First-principles data

Ca13Nb3Si8O36 in P1; r²SCAN; shear modulus μ: 54.0 GPa; Young's modulus of elasticity: 138 GPa; Poisson coefficient: 0.28; ρ_calc: 3.41 g/cm³; inverse volume compressibility: 101 GPa; universal elastic anisotropy index: 0.13
Mg2Pd5As in Pbam; r²SCAN; shear modulus μ: 42.0 GPa; Young's modulus of elasticity: 114 GPa; Poisson coefficient: 0.36; ρ_calc: 8.99 g/cm³; inverse volume compressibility: 137 GPa; universal elastic anisotropy index: 0.47
BaHfBi2 in R-3m; r2SCAN+rVV10; shear modulus μ: 27.8 GPa; Young's modulus of elasticity: 70.5 GPa; Poisson coefficient: 0.27; ρ_calc: 9.05 g/cm³; inverse volume compressibility: 50.5 GPa; universal elastic anisotropy index: 2.2
W3MoSe6S2 in P3m1; r2SCAN+rVV10; shear modulus μ: 38.7 GPa; Young's modulus of elasticity: 93.6 GPa; Poisson coefficient: 0.21; ρ_calc: 8.21 g/cm³; inverse volume compressibility: 39.8 GPa; universal elastic anisotropy index: 4.8
Ba3NbP3O in Pnma; r2SCAN+rVV10; shear modulus μ: 18.1 GPa; Young's modulus of elasticity: 47.9 GPa; Poisson coefficient: 0.32; ρ_calc: 4.24 g/cm³; inverse volume compressibility: 45.0 GPa; universal elastic anisotropy index: 1.1
Pd2Pt6B in Fm-3m; r²SCAN; shear modulus μ: 31.3 GPa; Young's modulus of elasticity: 89.8 GPa; Poisson coefficient: 0.44; ρ_calc: 17.6 g/cm³; inverse volume compressibility: 235 GPa; universal elastic anisotropy index: 0.01
LaIr2Si2N in I4/mmm; r²SCAN; shear modulus μ: 98.8 GPa; Young's modulus of elasticity: 255 GPa; Poisson coefficient: 0.29; ρ_calc: 10.3 g/cm³; inverse volume compressibility: 201 GPa; universal elastic anisotropy index: 0.27
Sr4MnTiO8 in Cmmm; r2SCAN+U; shear modulus μ: 84.1 GPa; Young's modulus of elasticity: 210 GPa; Poisson coefficient: 0.25; ρ_calc: 5.23 g/cm³; inverse volume compressibility: 139 GPa; universal elastic anisotropy index: 0.08
antiperovskite Sr3SnO in Pm-3m; r2SCAN+rVV10; shear modulus μ: 41.5 GPa; Young's modulus of elasticity: 97.9 GPa; Poisson coefficient: 0.18; ρ_calc: 4.91 g/cm³; inverse volume compressibility: 50.8 GPa; universal elastic anisotropy index: 0.01 [measured: density = 4.78 g/cm³ (perovskite type)]
CsRbBeF4 in P21/m; r²SCAN; shear modulus μ: 8.9 GPa; Young's modulus of elasticity: 23.5 GPa; Poisson coefficient: 0.33; ρ_calc: 3.82 g/cm³; inverse volume compressibility: 20.8 GPa; universal elastic anisotropy index: 1.3
ZnAl2(SeO3)4 in Pc; r²SCAN; shear modulus μ: 36.9 GPa; Young's modulus of elasticity: 94.0 GPa; Poisson coefficient: 0.27; ρ_calc: 4.22 g/cm³; inverse volume compressibility: 68.7 GPa; universal elastic anisotropy index: 0.36
Ti3Pt4Sb4 in I-42m; r²SCAN; shear modulus μ: 50.3 GPa; Young's modulus of elasticity: 134 GPa; Poisson coefficient: 0.33; ρ_calc: 9.98 g/cm³; inverse volume compressibility: 133 GPa; universal elastic anisotropy index: 0.32
Zr6PtO in P-1; r²SCAN; shear modulus μ: 49.3 GPa; Young's modulus of elasticity: 129 GPa; Poisson coefficient: 0.31; ρ_calc: 8.13 g/cm³; inverse volume compressibility: 113 GPa; universal elastic anisotropy index: 0.88
LaScGa in P4/nmm; r²SCAN; shear modulus μ: 21.6 GPa; Young's modulus of elasticity: 57.2 GPa; Poisson coefficient: 0.32; ρ_calc: 5.24 g/cm³; inverse volume compressibility: 53.8 GPa; universal elastic anisotropy index: 1.6
MnCo8 in I4/mmm; r²SCAN; shear modulus μ: 81.1 GPa; Young's modulus of elasticity: 214 GPa; Poisson coefficient: 0.32; ρ_calc: 8.71 g/cm³; inverse volume compressibility: 195 GPa; universal elastic anisotropy index: 2.3
La6SnTe5 in C2/m; r2SCAN+rVV10; shear modulus μ: 29.1 GPa; Young's modulus of elasticity: 74.8 GPa; Poisson coefficient: 0.28; ρ_calc: 6.44 g/cm³; inverse volume compressibility: 57.9 GPa; universal elastic anisotropy index: 3.1
Mg2Ni9O13 in C2/m; r2SCAN+U; shear modulus μ: 68.4 GPa; Young's modulus of elasticity: 183 GPa; Poisson coefficient: 0.34; ρ_calc: 5.90 g/cm³; inverse volume compressibility: 184 GPa; universal elastic anisotropy index: 0.61
Ce2SiO4Te in Pbcm; r2SCAN+U; shear modulus μ: 49.7 GPa; Young's modulus of elasticity: 130 GPa; Poisson coefficient: 0.30; ρ_calc: 6.29 g/cm³; inverse volume compressibility: 109 GPa; universal elastic anisotropy index: 0.12 [measured: Ce2SiO4Te (orthorhombic): density = 6.356 g/cm³ (single crystal, 153 K, calculated from X-ray cell)]
MnIrGe in P-62m; r²SCAN; shear modulus μ: 72.5 GPa; Young's modulus of elasticity: 191 GPa; Poisson coefficient: 0.32; ρ_calc: 11.8 g/cm³; inverse volume compressibility: 175 GPa; universal elastic anisotropy index: 0.06
Y2ScRh5B2 in P4/mbm; r²SCAN; shear modulus μ: 81.3 GPa; Young's modulus of elasticity: 210 GPa; Poisson coefficient: 0.29; ρ_calc: 8.49 g/cm³; inverse volume compressibility: 169 GPa; universal elastic anisotropy index: 0.02
V5GaB2 in I4/mcm; r²SCAN; shear modulus μ: 156 GPa; Young's modulus of elasticity: 376 GPa; Poisson coefficient: 0.21; ρ_calc: 6.29 g/cm³; inverse volume compressibility: 215 GPa; universal elastic anisotropy index: 0.09
Mn3FeCr2(PO4)6 in P1; r2SCAN+U; shear modulus μ: 52.1 GPa; Young's modulus of elasticity: 140 GPa; Poisson coefficient: 0.35; ρ_calc: 3.53 g/cm³; inverse volume compressibility: 147 GPa; universal elastic anisotropy index: 0.44
Hf2ZrIn in I4/mmm; r²SCAN; shear modulus μ: 59.0 GPa; Young's modulus of elasticity: 149 GPa; Poisson coefficient: 0.26; ρ_calc: 10.6 g/cm³; inverse volume compressibility: 104 GPa; universal elastic anisotropy index: 0.65
BiCoSe2 in R-3m; r²SCAN; shear modulus μ: 25.1 GPa; Young's modulus of elasticity: 68.0 GPa; Poisson coefficient: 0.35; ρ_calc: 7.84 g/cm³; inverse volume compressibility: 77.2 GPa; universal elastic anisotropy index: 5.0
MgNb3Ir4 in P4/mmm; r²SCAN; shear modulus μ: 88.6 GPa; Young's modulus of elasticity: 234 GPa; Poisson coefficient: 0.32; ρ_calc: 14.2 g/cm³; inverse volume compressibility: 219 GPa; universal elastic anisotropy index: 0.32
Ti3NiAl3Si2 in P-62m; r²SCAN; shear modulus μ: 80.1 GPa; Young's modulus of elasticity: 202 GPa; Poisson coefficient: 0.26; ρ_calc: 4.31 g/cm³; inverse volume compressibility: 142 GPa; universal elastic anisotropy index: 0.53
Ba2InAl4Ge3 in P-4m2; r²SCAN; shear modulus μ: 22.9 GPa; Young's modulus of elasticity: 60.1 GPa; Poisson coefficient: 0.31; ρ_calc: 4.95 g/cm³; inverse volume compressibility: 53.3 GPa; universal elastic anisotropy index: 1.4
ScTaN2 in R3m; r²SCAN; shear modulus μ: 196 GPa; Young's modulus of elasticity: 478 GPa; Poisson coefficient: 0.22; ρ_calc: 9.68 g/cm³; inverse volume compressibility: 283 GPa; universal elastic anisotropy index: 0.15
YCu4Al2 in I4/mmm; r²SCAN; shear modulus μ: 59.4 GPa; Young's modulus of elasticity: 153 GPa; Poisson coefficient: 0.29; ρ_calc: 6.40 g/cm³; inverse volume compressibility: 120 GPa; universal elastic anisotropy index: 0.44
HfCuAl2 in P4/mmm; r²SCAN; shear modulus μ: 82.4 GPa; Young's modulus of elasticity: 202 GPa; Poisson coefficient: 0.23; ρ_calc: 7.76 g/cm³; inverse volume compressibility: 124 GPa; universal elastic anisotropy index: 0.23
V6Mo5Ru in Immm; r²SCAN; shear modulus μ: 95.7 GPa; Young's modulus of elasticity: 254 GPa; Poisson coefficient: 0.33; ρ_calc: 8.69 g/cm³; inverse volume compressibility: 245 GPa; universal elastic anisotropy index: 0.60
Sc2PtAl8 in P4/mmm; r²SCAN; shear modulus μ: 70.6 GPa; Young's modulus of elasticity: 172 GPa; Poisson coefficient: 0.22; ρ_calc: 4.40 g/cm³; inverse volume compressibility: 103 GPa; universal elastic anisotropy index: 0.16